According to r2SCAN+rVV10, a Cl atom (bonded to N of the surface) of reacted Cl2 (split into Cl (on Al) and Cl (on N)) on pristine AlN(10-10) (coverage 1.08 per nm²) (remark: other products may be lower) has a bond length Cl-N (to the surface) of 1.78 Å and a height above the adsorbate-free surface's top heavy atom of 1.5 Å.